- Ca$_5$Ir$_3$O$_{12}$ (#189): BLYP (remark: doubtful: the average over energy may be far from the value at the Fermi level itself, and can even change the other way) density of states within about 0.4 eV of the Fermi level 0.540 states/eV per atom
- LaTi$_2$Zn$_9$ (#12): WC density of states within about 0.4 eV of the Fermi level 0.544 states/eV per atom, spin polarisation near the Fermi level -9.06 %, largest spin moment on one atom 1.146 μB